We ran r²SCAN on Ta3Au2C2 (R-3m) and found that its total magnetic moment per atom is 0.00 μ_B/atom. We ran r2SCAN+rVV10 on RaSn12Te13 (P1) and found that its total magnetic moment per atom is 0.00 μ_B/atom.